compound  system  functional  remark  result
amorphous SiO₂ with a surface OH concentration of 4.1 per nm²  reaction O-H* + O-Sb(OEt)2* → (O)2Sb(OEt)* + EtOH (later ligand exchange; following O-H* + Sb(OEt)3 → O-Sb(OEt)2* + EtOH; the grafted Sb is bonded to one O of the surface), 1.45 nm² slab cell  RPBE//r2SCAN+rVV10  r2SCAN+rVV10 missed its lab check on barriers; one patch of a glass that a learned potential made  activation energy 0.31 eV; reverse activation energy from the adsorbed products 0.04 eV; overall reaction barrier, maximum energy rise from any state to a subsequent state, including product desorption 0.31 eV
otherwise clean Ge(001)-2×1 at ε∥ = −1.5%  reaction SiH2Cl* → SiHCl* + H* (decomposition of an adsorbed fragment; the group's H moves to a surface Ge atom that is three or more bonds from its site, and its Si atom bonds to a surface Ge atom that is two bonds from its site) at the two atoms of one dimer (Ge-SiH2Cl and Ge-Cl), 2.48 nm² slab cell  HSE06-D3(BJ)//r2SCAN+rVV10  r2SCAN+rVV10 missed its lab check on barriers; a higher saddle may lie on the way; a lower path may exist; a state with two lone dangling bonds may have a lower, spin-polarized form; other bonds change too; the reference surface relaxed to a lower form; the surface rearranged as it relaxed  activation energy 1.88 eV; reverse barrier height Eb,rev 1.38 eV
a-Si₃N₄ surface at coverages of 4.3 nm⁻² for NH₂ and 4.3 nm⁻² for NH  etch step (*N)3Si(OH) + H2O(g) → (*N)2Si(OH)2 + *NH (H2O breaking the Si-N back bond, with a neighbouring group of the surface as the proton's relay), 1.16 nm² slab cell, reaction at the Si with starting bonds of 1.65 Å to O and 1.73, 1.78 and 1.79 Å to N, of which the 1.73 Å one is cleaved  RPBE//r2SCAN+rVV10  r2SCAN+rVV10 missed its lab check on barriers; a lower path may exist; its edge-sharing tetrahedra may be unusually reactive; one patch of a glass that a learned potential made; one site of one small amorphous model; the surface is metastable, as it has a lower form  energy barrier from the adsorbed reactants to the transition state 2.10 eV; TS energy relative to isolated reactants 1.77 eV; back-reaction barrier 1.46 eV
clean silicon (111) surface with a 2×2 array of adatoms  reaction Si2Cl6(g) → Si2Cl5* + Cl* (dissociative adsorption; Si2Cl5 goes to the Si rest atom and Cl to the Si adatom) at an adatom and the nearest rest atom (bare Si and bare Si), 1.54 nm² slab cell  r2SCAN+rVV10  this method missed its lab check on barriers  activation barrier from the adsorbed state 0.23 eV; ETS relative to separated reactants -0.29 eV; reverse barrier height Eb,rev 2.15 eV; overall energy barrier (largest rise from any state to a later one) 0.23 eV